When N substituting for B in Ta5GaB2 in Fmmm (1 in 8) is calculated with rev-vdW-DF2 (remark: doubtful: it includes the strain energy of another functional's geometry), the substitution energy is 0.14 eV.
When Ge substituting for Sb (5-fold site) in a sheet of InSb2S4F (1 in 8) is calculated with r2SCAN+D3(BJ)-ATM, the substitution energy is 0.62 eV.
When La replacing Sr (LaSr) in Sr2Pd4GeAs3 in No. 21 (1 in 6) is calculated with r2SCAN+rVV10, the substitution energy is -0.95 eV.
When Ge replacing Pb (GePb) (6-fold site) in Pb2O3 in No. 148 (1 in 16) is calculated with DFT-r2SCAN (remark: doubtful: it relaxed to a cell whose proportions differ from the given one's by over 8%), the substitution energy is -2.27 eV.
When Pb replacing Sn (PbSn) in Rh7Sn in No. 225 (1 in 4) is calculated with DFT-PBEsol, the substitution energy is 1.55 eV.
When Sn replacing Ta (SnTa) in TiTa2Mo in No. 71 (1 in 18) is calculated with DFT-r2SCAN, the substitution energy is -0.16 eV.
We ran DFT-r2SCAN on Pt replacing Ni (PtNi) in RuNiCu8Al2 in No. 156 (1 in 4) and found that its substitution energy is -0.37 eV.
We ran MACE-MPA-0 (machine-learned potential) on Zr substituting for Hf in HfTi4Al2C3 in R3m (1 in 4) and found that its substitution energy is 0.04 eV.
We ran DFT-r2SCAN on Si replacing Al (SiAl) in RuCu3Al8 in No. 221 (1 in 32) and found that its substitution energy is 0.16 eV.
We ran DFT-r2SCAN on Si substituting for Se in zinc-blende ZnSe in F-43m (1 in 16) and found that its substitution energy is 4.50 eV.
When Fe replacing Se (FeSe) (site 1 of 2) in γ-InSe in No. 160 (1 in 14) is calculated with r2SCAN+rVV10, the substitution energy is 4.16 eV.
We ran MACE-MPA-0 (machine-learned potential) on Cl replacing S (ClS) (next to 1 Cu and 3 In) in CuInS2 in No. 160 (1 in 14) and found that its substitution energy is 0.57 eV.
We ran MACE-MPA-0+D3(BJ) (machine-learned potential) on Br replacing O (BrO) (2-fold site) in AgAlO2 in No. 33 (1 in 16) and found that its substitution energy is 2.89 eV.
When In replacing Sb (InSb) (site 1 of 2) in Ca8BiSb5 in No. 82 (1 in 10) is calculated with DFT-PBEsol, the substitution energy is 1.03 eV.
We ran r2SCAN+rVV10 on Cr replacing Ni (CrNi) (site 1 of 3) in Mg3Ni5O8 in No. 166 (1 in 10) (remark: not the ground state; doubtful: it includes the strain energy of another functional's geometry) and found that its substitution energy is -1.35 eV.
When S replacing B (SB) in Pt3B in No. 182 (1 in 6) is calculated with rSCAN (remark: doubtful: it includes the strain energy of another functional's geometry), the substitution energy is 1.82 eV.